{"compound": "monoclinic HfO2", "system": "silicon–strontium defect pair (Si_Hf–Sr_Hf), charge -1, spin 1/2, about C1 symmetry, nucleus: O with 3 Hf at 2.05 to 2.12 Å, 2.68 Å from the atom with the most spin", "method": "PBEsol on HSE06 geometries", "remark": "this charge is never the stable one", "¹⁷O Fermi contact term [MHz]": -3.82, "axial component of the ¹⁷O hyperfine tensor, (A∥ − A_iso)/2 [MHz]": -4.17, "¹⁷O quadrupolar coupling constant CQ [MHz]": -0.51, "∫(ρ↑ − ρ↓) dV over the atom's Voronoi cell [electrons]": 0.025}
{"compound": "Al2MgO4 spinel", "system": "tungsten substitutional on aluminum", "method": "r2SCAN", "tungsten Bader net charge at a total defect charge of +3 [e]": 3.20, "tungsten Bader net charge at a total defect charge of +2 [e]": 2.82, "tungsten Bader net charge at a total defect charge of +1 [e]": 2.38, "tungsten Bader net charge at a total defect charge of 0 [e]": 1.88, "tungsten Bader net charge at a total defect charge of -1 [e]": 1.33}
{"compound": "Si(100)-(2×1) with every dimer capped by one OH and one H, the OH groups aligned on one side of the row", "system": "Cl atom (bonded to Sn; Cl-Sn 2.34 Å) of intact adsorbed SnCl4, areal coverage of 0.85 per square nanometer", "method": "PBEsol ΔSCF on r2SCAN+rVV10 geometries", "remark": "its lab check passed, but had no case like this; the surface is metastable, as it has a lower form; at best metastable, as a reacted form is lower; less sure, as electrons probably drifted into a level that the hole pulls down", "Cl 2p3/2 BE (vs. E_vac of the adsorbate-free surface, one-point calibration to experiment) [eV]": 203.36}
{"compound": "hydroxylated bixbyite Y2O3(111), with 3.1 bridging OH per nm²", "system": "band of the Y-O stretch of O bonded to Mo and Y (mixed with the Mo-Cl stretch of Cl bonded to Mo; one mode per cell) at the reacting site after the step O-H* + MoO2Cl2 → O-MoO2Cl* + HCl, 1.9 nm² cell", "method": "r2SCAN+rVV10", "remark": "such values missed their lab check in r2SCAN+rVV10; the product may have lower forms", "harmonic frequency [cm^-1]": 345, "harmonic vibrational frequency upon H-to-D isotopic substitution [cm^-1]": 345}
{"compound": "amorphous ternary oxide containing indium and zinc in a mole ratio of 1 to 1", "system": "O atom (bonded to 3 In and 1 Zn at 2.03 to 2.54 Å), melt-quench model no. 5, without defects", "method": "r2SCAN with semicore states", "remark": "such values missed their lab check; a learned potential made the glass", "nuclear quadrupole coupling constant C_Q of ¹⁷O [MHz]": 2.93}
{"compound": "ALD surface step H2O2* + Cl* → OOH* + HCl* on Rh(111) with 6.0 nm⁻² of preadsorbed Cl", "system": "1.01 nm² surface supercell", "method": "rev-vdW-DF2", "remark": "this method missed its lab check on clean surfaces' barriers; only an estimate, as no saddle converged; the clean surface's value is doubtful; the top lies below the separated reactants or products", "transition-state energy relative to that on the clean surface, both referenced to the gas phase [eV]": 0.26}
{"compound": "3C-SiC", "space_group": "F-43m", "system": "antisite silicon on the carbon sublattice, 3C polytype, charge +1, spin 1/2, about Cs symmetry, nucleus: Si with 3 C at 1.85 Å and 1 Si at 2.24 Å, 2.24 Å from the atom with the most spin", "method": "PBEsol on HSE06 geometries", "∫(ρ↑ − ρ↓) dV over the atom's Voronoi cell [electrons]": 0.106}
{"compound": "low-density a-InGaZnO4 (ρ = 5.24 g/cm³)", "system": "O atom (of a hydroxyl; neighbours Ga at 1.94 Å (which has 5 O), In at 2.31 Å (6 O); H at 0.968 Å; 0.97 Å from the defect) at interstitial H (charge +1; as a hydroxyl; nearest metals Ga at 2.4 Å, Ga at 2.6 Å, In at 2.8 Å, In at 3.1 Å and Zn at 3.3 Å), 1 eV smearing, energy calibration from the experimental ZnO peak position", "method": "r2SCAN with a full core hole", "remark": "such values missed their lab check; a learned potential made the glass; includes a lasting rearrangement of the glass", "oxygen K-edge photoabsorption onset (defined by σ reaching 0.25 Mb) [eV]": 533.41, "O K-edge XAS intensity-weighted average energy (IWAE, 528–548 eV) [eV]": 539.25, "energy of the 1st of 4 peaks in the oxygen K-edge X-ray absorption spectrum [eV]": 535.1, "energy position of oxygen K-edge XANES peak 2 of 4 [eV]": 537.6, "O K-edge XANES peak position (peak 3 of 4) [eV]": 540.4, "O K-edge XANES peak energy (peak 4 of 4) [eV]": 545.5}
{"compound": "B-Nb2O5", "space_group": "C2/c", "system": "Sr on Nb's site", "method": "r2SCAN with HSE06 band edges", "remark": "a charge may not be stable; such peaks were too low in GaN", "peak emission energy Eem for electron capture at charge 0 (if radiative) [eV]": 1.31}
{"compound": "amorphous ternary oxide containing gallium and zinc in a mole ratio of 1 to 1", "system": "Ga atom (bonded to 4 O; 3.08 Å from the defect) at an O vacancy holding two H (charge 0; as two H on metals; the missing O was bonded to 2 Ga and 1 Zn; nearest metals Ga at 1.7 Å, Ga at 2.9 Å, Ga at 3.1 Å, Zn at 3.6 Å and Ga at 3.7 Å)", "method": "r2SCAN", "remark": "such values missed their lab check; a learned potential made the glass; includes a lasting rearrangement of the glass", "quadrupole interaction constant C_Q of the ⁷¹Ga nucleus [MHz]": -15.5, "quadrupolar asymmetry": 0.83}
{"compound": "interstitial Nb in amorphous Ta50N32O18", "system": "initially placed in the largest voids and relaxed, averaged over sites", "method": "PBEsol on r2SCAN geometries", "remark": "the same calculation in r2SCAN missed its lab check; a learned potential made the glass; the glass settled further at some sites; single hops understate the barrier to diffusion", "Em of the easiest single hop [eV]": 0.96, "solution energy at the transition state of the lowest-barrier hop (bulk Nb reference) [eV]": 1.07}
{"compound": "hexagonal La2O3", "space_group": "P-3m1", "system": "hafnium–vacancy defect pair (Hf_La–Va_La), charge -2, on the O site with 4 La at 2.37 to 2.45 Å, atom: Hf with 6 O at 2.05 to 2.26 Å, part of the defect", "method": "HSE06 ΔSCF on r2SCAN geometries", "remark": "such values missed their lab check, which had only other elements; the frozen core may make Hf's shifts 10 to 20% too large", "Hf 4f core-level shift with respect to Hf_La in the +1 charge state [eV]": -0.47}
{"compound": "O(2×1)/Mo(110) with threefold-hollow adsorption at θ_O = 0.5", "system": "C atom (in C12H10Co2O6; bonded to O and Co; one of 5 alike) of reacted dicobalt hexacarbonyl tert-butylacetylene (rearranged), areal coverage of 0.55 per square nanometer", "method": "PBEsol ΔSCF on r2SCAN+rVV10 geometries", "remark": "its lab check passed, but had no case like this; other products may be lower", "C 1s core-level binding energy relative to EF (calibrated against one experimental peak) [eV]": 286.72}
{"compound": "amorphous ternary oxide containing gallium and zinc in a mole ratio of 2 to 1", "system": "Ga atom (bonded to 4 O; 3.82 Å from the defect) at an O vacancy (charge 0; the missing O was bonded to 2 Ga and 1 Zn; nearest metals Zn at 1.3 Å, Ga at 1.6 Å, Ga at 2.8 Å, Ga at 3.2 Å and Ga at 3.5 Å)", "method": "LAK on r2SCAN geometries", "remark": "such values missed their lab check; a learned potential made the glass; includes a lasting rearrangement of the glass", "quadrupole interaction constant C_Q of the ⁷¹Ga nucleus [MHz]": -12.7}
{"compound": "the aqueous reaction HOOCCOOH + W(O)2(OH)(OW(O)2(OH)) → W(O)2(OH)(OC(O)(C(O)(OH))) + W(O)2(OH)2", "system": "undissociated molecules at 1 mol/L in pure water, no explicit solvent", "method": "ωB97M-V/C-PCM//B3LYP-D4", "remark": "checked against only a few measurements", "ΔG_rxn at 25 °C [kJ mol⁻¹]": 35.3}
{"compound": "a 3-atom Fe cluster on α-cristobalite SiO2(101) with 4.9 single silanols per nm²", "system": "unreacted with the surface", "method": "rev-vdW-DF2", "remark": "the same calculation in r2SCAN+rVV10 missed its lab check; may include a change of the surface itself; rests on an intact structure that is metastable against reacting with the surface", "energy of the heaped or upright form relative to the flat-lying form [eV]": -0.03}
{"compound": "reaction Sc(Me-amd)Cp2* → ScCp2* + Me-amd* on Al/Sc-terminated Al3Sc(111) precovered with 2.0 (Cp) per nm²", "system": "2.03 nm² cell, Me-amd: N,N'-dimethylacetamidinate", "method": "harmonic transition-state theory on RPBE//rev-vdW-DF2", "remark": "the barrier may be too high, as the path starts above the reactants' lowest state; the layer rearranges into a higher form than its reference, and a lower one may exist; DFT didn't follow the whole path; may be too fast, as any rise to the separated fragments isn't counted", "log10 γ (reaction probability per gas-phase collision with the surface, no blocking by the layer, 300 °C)": -42.7}
{"compound": "amorphous ternary oxide containing indium and gallium in a mole ratio of 1 to 2", "system": "O atom (bonded to 1 In and 2 Ga; 3.93 Å from the defect) at interstitial H (charge -1; as H on metal; nearest metals In at 1.8 Å, In at 2.0 Å, Ga at 2.7 Å, Ga at 2.9 Å and Ga at 3.0 Å)", "method": "r2SCAN", "remark": "such values missed their lab check; a learned potential made the glass; usually not the lowest form at this charge", "nuclear quadrupole coupling constant C_Q of ¹⁷O [MHz]": -5.33, "quadrupolar asymmetry": 0.61}
{"compound": "(0001)-oriented α-Al2O3 with a hydroxylated surface (15.3 bridging OH sites/nm²)", "system": "band of the O-H stretch of hydrogen-bonded OH bonded to two Al and Ti (the higher in wavenumber of 2 such; one mode per cell) at the reacting site after the step O-SiMe3* + TiCl4 → O-TiCl3* + SiMe3Cl (earlier: SiMe3(NMe2) binds at O-H and loses NMe2 as HNMe2), 1.4 nm² supercell", "method": "PBEsol", "remark": "not checked against measurements; the product may have lower forms; rough, from few k-points", "sum of the two in-plane components of the infrared intensity per cell [km/mol]": 800}
{"compound": "aqueous cleavage of the Zn-O bond of Zn(OH)(H2O)2-OIn(OH)2(H2O) (a cluster model of an oxide of In, Ga, Zn or Sn, such as IGZO or ITO) by HF with H3O⁺", "system": "pathway with the new ligand coordinating to the metal first, 3 additional explicit waters, preformed etchant complex at 1 mol/L", "method": "LC-ωPBE-D3(BJ)/SMD//B3LYP-D4", "remark": "this method missed its lab check; includes the metal's uptake of water; the metal may hold too few waters; forms with a further bridge, which can be much lower, were left out", "ΔG‡(TS1) vs. separated reactants (Zn–F formation, 25 °C) [kJ mol⁻¹]": -83.5, "free energy of the second transition state (Zn–O bond breaking) relative to the isolated reactants at 25 °C [kJ mol⁻¹]": -65.1, "Gibbs energy ΔG of the post-reactive complex relative to the reactants at infinite separation (25 °C) [kJ mol⁻¹]": -84.3}
{"compound": "CH2CH2OH on Ir(111) precovered with C5HF6O2 (hfac) at 1.9 per nm²", "system": "1.61 nm² cell, hfac: hexafluoroacetylacetonate", "method": "RPBE//rev-vdW-DF2", "remark": "the same calculation in rev-vdW-DF2 missed its lab check on clean surfaces; the clean surface's cell may differ in width", "change in adsorption energy relative to the clean surface (positive = weaker binding) [eV]": 0.88}
{"compound": "Se on S's site beside a vacancy of S in the same plane in free-standing monolayer 2H-MoS2", "method": "dielectric-dependent range-separated hybrid r2SCAN", "remark": "such values missed their lab check", "(-/0) level relative to the valence band maximum [eV]": 2.05, "(-/0) level's depth below the conduction band minimum [eV]": 0.71, "ε(0/-1) − E_vac [eV]": -4.61}
{"compound": "reaction Ru(dmbd)* → Ru* + dmbd* on Al/Ru-terminated RuAl(110)", "system": "dmbd: 2,3-dimethylbutadiene", "method": "r2SCAN+rVV10//rev-vdW-DF2", "remark": "the same calculation in rev-vdW-DF2 missed its lab check; a much lower path may exist; DFT didn't follow the whole path; the slab's lower magnetic state isn't used", "activation barrier relative to the adsorbed reactant [eV]": 1.13}
{"compound": "gaseous MgEt2", "system": "name: diethylmagnesium", "method": "binary-encounter-Bethe (BEB) theory on G0W0 levels//ωB97X-D3(BJ)", "remark": "not checked against measurements", "E(σ_max) for electron-impact ionization [eV]": 64}
{"compound": "clean Co(0001)", "system": "ordered monolayer of the phosphonic acid C11H26NO3P (R-PO(OH)2 → RPO3H* + ½ H2, R = 11-aminoundecyl), areal density 4.76 nm⁻², 1-molecule supercell", "method": "rev-vdW-DF2", "remark": "this kind of calculation missed its lab check; such changes were mostly too negative", "change in work function after coating (Δφ) [eV]": -2.16}
{"compound": "baddeleyite (ZrO2)", "system": "tantalum substitutional on zirconium, charge 0, spin 1/2, about C1 symmetry, nucleus: Zr with 7 O at 2.05 to 2.28 Å, 3.44 Å from the atom with the most spin", "method": "HSE06", "remark": "hardly checked against measurements for such a metal; the isotropic part is numerically unsure by about 3 MHz; the isotropic part lacks core polarization", "isotropic hyperfine parameter a for zirconium-91 [MHz]": -13.0}
{"compound": "MgO", "space_group": "Fm-3m", "system": "Mn on Mg's site, net spin 4 μB at charge +1 and 5 μB at charge 0", "method": "HSE06", "remark": "such values missed their lab check", "reorganization energy in charge state +1, from the optimized geometry of charge state 0 [eV]": 1.60, "Huang–Rhys factor S for relaxation in charge state +1 from the geometry of charge state 0": 23, "effective phonon energy at charge +1, +1/0 configuration coordinate [meV]": 65, "reorganization energy in charge state 0, from the optimized geometry of charge state +1 [eV]": 1.81, "Huang–Rhys factor S for relaxation in charge state 0 from the geometry of charge state +1": 26, "effective phonon energy at charge 0, +1/0 configuration coordinate [meV]": 65}
{"compound": "clean Cu(111)", "system": "O atom (in OH; bonded to H, and to 3 Cu of the surface) of the adsorbed product of the step H2O → OH* + H* (H2O dissociates at a bond to H), areal coverage of 1.14 per square nanometer", "method": "r2SCAN ΔSCF on r2SCAN+rVV10 geometries", "remark": "the product may have lower forms", "O 1s core-level binding energy relative to EF (calibrated against one experimental peak) [eV]": 531.20}
{"compound": "amorphous ternary oxide containing indium and gallium in a mole ratio of 1 to 1", "system": "36 Ga atoms, melt-quench model no. 8, without defects", "method": "r2SCAN", "remark": "not checked against measurements; a learned potential made the glass", "average initial-state Ga 1s binding energy shift of the 20 atoms coordinated by 4 O, relative to the average over all Ga atoms [eV]": 0.00, "average initial-state Ga 1s binding energy shift of the 16 atoms coordinated by 5 O, relative to the average over all Ga atoms [eV]": 0.01}
{"compound": "In-Ga-Zn oxide (amorphous, 1:3:6 metal atomic ratio)", "system": "O atom (bonded to 1 In and 2 Ga; 3.50 Å from the defect) at an O vacancy holding one H (charge -1; as H on metal; the missing O was bonded to 4 Zn; nearest metals Zn at 1.6 Å, Zn at 1.8 Å, Zn at 1.8 Å, Zn at 2.3 Å and Zn at 3.1 Å)", "method": "LAK on r2SCAN geometries", "remark": "such values missed their lab check; a learned potential made the glass; metals trap two of the electrons, and in HSE06 such forms are almost never as stable as charge +1", "nuclear quadrupole coupling constant C_Q of ¹⁷O [MHz]": 5.21}
{"compound": "Al2Au", "space_group": "Fm-3m", "system": "free-standing 1.49 nm diameter [110] nanowire, longitudinal transport at 300 K, one 41-atom Al27Au14 unit per period", "method": "r2SCAN", "remark": "not checked against measurements; partly reconstructed from the ideal cut", "Sharvin conductance [G₀]": 10.6, "area-specific ballistic conductance G_bal/A [×10¹⁵ S/m²]": 0.470, "ballistic conductance per unit area normalised by its bulk value": 0.660, "conductivity relative to bulk at the same constant relaxation time": 0.495}
{"compound": "the gas-phase ligand exchange RhCl3 + Si(CH3)3(N(CH3)2) → Rh(N(CH3)2)Cl2 + SiCl(CH3)3", "method": "ωB97M-V//ωB97X-D3(BJ)", "remark": "not checked against measurements; a ground state's spin is unsure", "ΔH‡ (298 K, triplet path, vs. separated reactants) [kJ mol⁻¹]": -45.7}